| Formula | Symmetry | Case | Functional | Remark | Overall reaction energy per atom removed [eV] |
|---|---|---|---|---|---|
| amorphous Al₂O₃ surface with an F coverage of 7.2 nm⁻² | - | reaction Al* + 3 F* + HBr(g) → Al vacancy + AlF2Br(g) + HF(g) at a top Al atom (originally bonded to 2 O and 2 F), 1.11 nm² surface cell | rev-vdW-DF2//r2SCAN+rVV10 | r2SCAN+rVV10 missed its lab check on which materials etch; one patch of a glass that a learned potential made; the surface is metastable, as it has a lower form | 3.01 |
| LaF3(0001) | - | reaction La* + 3 F* + 3 Zn(C2H5)2(g) → La vacancy + La(C2H5)3(g) + 3 ZnF(C2H5)(g) at a top La atom (originally bonded to 9 F), 1.33 nm² cell | r2SCAN+rVV10 | this method missed its lab check on which materials etch | 10.69 |
| bulk solid phase of ZnCl₂ | Pna21 | etch reaction ZnCl2(s) + CH3OH(g) → ZnCl(OCH3)(g) + HCl(g) | ωB97M-V//r2SCAN+rVV10 | only r2SCAN+rVV10 has a lab check's verdict | 2.64 |
| ZnF₂(110) slab | - | reaction Zn* + 2 F* + Ga(NMe2)3(g) → Zn vacancy + ZnF(NMe2)(g) + GaF(NMe2)2(g) at a top Zn atom (originally bonded to 5 F), 1.65 nm² surface cell | rev-vdW-DF2//r2SCAN+rVV10 | r2SCAN+rVV10 missed its lab check on which materials etch | 2.92 |